Compound  Symmetry  System  Theory  Remark  E_coh [eV/atom]  experimental value
barite-type lead sulfate  -  -  r2SCAN+rVV10  -  4.57  cohesive energy = 2390.4 kJ/mol, or 4.1291 eV per atom (standard enthalpy of atomisation at 298 K)
hexagonal FeGe  P6/mmm  on the r2SCAN structure  RPA  -  4.08  -
rocksalt sodium fluoride  Fm-3m  -  r2SCAN  -  3.93  cohesive energy = 761 kJ/mol (heats of formation)
rhombohedral bismuth  -  -  r2SCAN+rVV10  -  2.55  cohesive energy = 210 kJ/mol (atomization enthalpy at 0 K)
GdScS3  Pnma  -  r2SCAN  -  5.66  -
ScOs2  P63/mmc  -  r2SCAN+rVV10  -  7.53  -
bismuth tellurochloride  P63mc  -  r2SCAN  -  2.63  -
niobium pentaiodide  P-1  -  r2SCAN  -  2.66  -
YbCd6  I23  -  r2SCAN  -  1.43  -
KBaB5O9  P21/c  -  r2SCAN+rVV10  -  6.54  -
cubic potassium cobalt fluoride  -  -  r2SCAN  -  4.26  -
tin(IV) fluoride  I4/mmm  -  r2SCAN+rVV10  -  4.08  cohesive energy = 3.69 eV per atom (heats of formation)
orthorhombic lanthanum gallate  -  -  r2SCAN  -  6.02  -
cubic nickel chromite  -  -  r2SCAN  -  5.33  -
cesium chromate  Pnma  on the r2SCAN structure  diffusion Monte Carlo  -  4.07  -
CeS  Fm-3m  -  r2SCAN  -  5.82  cohesive energy = 288.83 kcal/mol, or 6.2624 eV per atom
α-indium(I) chloride  P213  -  r2SCAN+rVV10  -  2.99  cohesive energy = 2.95 eV per atom
PtHg2  P4/mmm  -  r2SCAN  -  2.30  -
vacancy-ordered double perovskite cesium tellurium bromide  Fm-3m  -  r2SCAN+rVV10  -  2.69  -
LaPt  Cmcm  -  r2SCAN+rVV10  -  6.41  -
hP12-tungsten diboride  P63/mmc  -  r2SCAN  -  7.12  -
LiEuPSe4  Ama2  -  r2SCAN  -  3.53  -
SrSn2Se4  Fdd2  -  r2SCAN  it relaxed far from the starting structure  3.59  -
LiI  Fm-3m  -  r2SCAN+rVV10  -  2.90  cohesive energy = 128 kcal/mol (six-coordinate structure)
NaIn(TeO3)2  Pbca  -  r2SCAN+rVV10  -  4.10  -
Cs2Ba3(P2O7)2  P212121  -  r2SCAN  -  5.47  -
α-PdSn2  -  -  r2SCAN+rVV10  -  4.16  -
LuCo3  R-3m  on the r2SCAN structure  RPA  -  4.34  -
rhombohedral BiFeO3  R3c  -  r2SCAN+rVV10  -  4.75  -
Th3N4  R-3m  -  r2SCAN+rVV10  -  7.36  -
Ta4AlC3  P63/mmc  -  r2SCAN  -  7.87  -
delta-yttrium dihydride  -  -  r2SCAN  -  3.73  -